DFT results

Calculations on F on O's site next to Hf on Al's site in alpha-Al2O3 (R-3c) (charge -1, spin 1/2, about C1 symmetry) with PBEsol on HSE06 geometries yield a N↑ − N↓ summed over all Al atoms of 0.22 electrons, a N↑ − N↓ summed over all F atoms of 0.07 electrons, a N↑ − N↓ summed over all Hf atoms of 0.47 electrons and a N↑ − N↓ summed over all O atoms of 0.24 electrons.

Calculations on O on N's site next to Si on Al's site in wurtzite AlN (P63mc) (charge -1, spin 1/2, about Cs symmetry) with DD-PBE0 on HSE06 geometries yield a N↑ − N↓ summed over all Al atoms of 0.42 electrons, a N↑ − N↓ summed over all N atoms of 0.30 electrons, a N↑ − N↓ summed over all O atoms of 0.02 electrons and a N↑ − N↓ summed over all Si atoms of 0.26 electrons.